Simulation summary

[r²SCAN+rVV10] RbAg2OsBr8 (space group P-1): magnitude of ms(Os) with SOC = 1.23 Bohr magnetons
[r²SCAN+rVV10] CuHg2GaSe4 (space group I-42m): volume-specific absorption cross-section σ_abs/V of a small sphere in H₂O (400–700 nm) = 11 μm²/μm³, volume-specific absorption cross-section σ_abs/V of a small sphere in H₂O (700–1350 nm) = 2.3 μm²/μm³
[r2SCAN meta-GGA] TiAuGaAl (space group Pmmm): V/N = 16 Å^3/atom
[r2SCAN meta-GGA] MgRhCuGa (space group Pmmm): real part of the dielectric function at 633 nm = -3.4, ε″(633 nm) = 7.0
[r²SCAN+rVV10] RbNaAu2Se2 (space group Amm2): formation energy relative to the convex hull = 50 meV per atom, atomization energy per atom = 3.21 eV per atom, ρ_calc = 6.38 g/cm^3, formation energy with SOC = -0.694 eV per atom
[r2SCAN meta-GGA] MnAl2Se3S (space group P1): bulk modulus K = 41 GPa
[HSE06 hybrid DFT] Rb2TiW3O12 (space group C2): theoretical VBM–CBM gap = 4.3 eV
[r²SCAN+rVV10] Mn2Ga2Se5 (space group P-3m1): valence-band hole effective mass within the ab plane = 0.49 m₀
[r2SCAN meta-GGA] SmYbS3 (space group Cmcm) (remark: 4f levels left out): formation energy relative to the convex hull = 26 meV per atom, ρ_calc = 6.10 g/cm^3, net moment μ_net not counting the samarium 4f electrons = 0.00 μB per formula unit, formation energy with SOC = -2.230 eV per atom
[r2SCAN meta-GGA] Sr2Zn3AlGe4 (space group P-4m2): imaginary part of the interband dielectric function at 3 eV = 23, imaginary part of the interband dielectric function at 5 eV = 7.2
[r²SCAN+rVV10] titanium tetrafluoride (TiF4) (space group Pnma): energy separation between the two highest valence bands = 0.00 eV
[r²SCAN+U] Bi11Co2O20 (space group P1): net spin moment = 0.0 μB per atom